Zr2PtSi2 (space group P4/mbm) was studied in PET-OMat-S (machine-learned potential), where its bulk modulus K equals 157 GPa.
Within r2SCAN, cubic TaNiCo4 (space group F-43m) is found to have a magnetic moment of 1.0 Bohr magnetons per atom.
VMnGa (space group I4mm) (+1.5% uniaxial strain along [001], other dimensions held) was studied in r2SCAN (remark: without LO-TO splitting), where its highest-frequency Γ mode without LO–TO splitting equals 353 cm⁻¹.
Within AM05, HfZrN2 (space group I41/amd) is found to have a cell volume per atom of 12 Å^3/atom.
Within PET-OMat-S+D3(BJ) (machine-learned potential), tetragonal GaAl2N3 (space group P4/nmm) ((110) in-plane biaxial strain of +1.2%) is found to have an E_strained − E_unstrained of 3.092 meV/atom and an average in-plane normal stress (+ tensile, − compressive) of 4.617 GPa.
Within PET-OMAD-S (machine-learned potential), orthorhombic ordered WTa0.5Nb0.5C2 (space group Pmmm) is found to have a bulk modulus K of 325 GPa.
Within PET-MAD-S 1.6 (machine-learned potential), tetragonal CdAg6Al (space group P4/mmm) is found to have a cell volume per atom of 17 Å^3/atom.
trigonal NiRe2O8 (space group P-3m1) was studied in rVV10, where its lowest zone-centre optic mode frequency (negative when imaginary) equals -36.14 cm⁻¹.